Calculated properties

compound	space group	method	n-type doping limit (E_CBM − E_F) [eV]
TlGaSe2	I4/mcm	the study of doping limits (r2SCAN+rVV10, against HSE06's band edges)	-0.29